Computed values

dissociation of adsorbed Co(CH$_2$CHCH$_2$)(CO)$_3$ into adsorbed Co(CH$_2$CHCH$_2$)(CO)$_2$ and CO on the Co/Si-terminated CoSi(100) surface bearing 2.6 CH$_2$CHCH$_2$ per nm², surface cell area 1.56 nm²
functional: harmonic transition-state theory on optB88-vdW//rev-vdW-DF2
remark: the same calculation in rev-vdW-DF2 missed its lab check on clean surfaces' barriers; the barrier may be too high, as the path starts above the reactants' lowest state; may be too fast, as any rise to the separated fragments isn't counted
log10(k$_f$/s⁻¹) at 200 °C: 4.6
log10(k$_f$/s⁻¹) at 300 °C: 6.2
log10(k$_f$/s⁻¹) at 400 °C: 7.3

reaction Al(CH3CH(CH2)CH3)(hfac)* → Al(CH3CH(CH2)CH3)* + hfac* on Al/Cu-terminated η2-CuAl(001) (axes b < c < a), hfac: hexafluoroacetylacetonate
functional: harmonic transition-state theory on r²SCAN+rVV10//rev-vdW-DF2
remark: the same calculation in rev-vdW-DF2 missed its lab check on barriers; a lower path, on which other bonds change too, may exist; further bonds break past the saddle
log10(k$_f$/s⁻¹) at 200 °C: -8.1
log10(k$_f$/s⁻¹) at 300 °C: -4.2
log10(k$_f$/s⁻¹) at 400 °C: -1.5
log10 of the reverse rate constant in s⁻¹ at 300 °C, per site at unit coverages: 8.7

chlorine grain-boundary diffusion along the CSL Σ5 (310)[001] symmetric tilt boundary in face-centred cubic rhodium
functional: DFT-PBEsol
remark: the same calculation in r2SCAN missed its lab check
excess energy of Cl on a substitutional site over the most favorable Cl configuration there: 0.00 eV
energy of the Cl–vacancy pair on the Rh lattice sites above the Cl ground-state configuration there: 0.61 eV
E(Cl interstitial or interstitialcy) − E(most stable Cl state there): 0.23 eV

O$_3$ adsorbed on a clean amorphous Al$_2$O$_3$ surface, not dissociated, surface concentration 0.90E14 cm-2
functional: HSE06-D3//r²SCAN+rVV10
remark: not checked against measurements; one small patch, and a learned potential made the glass
E$_{ad}$ (negative values indicate attraction to the surface): -0.91 eV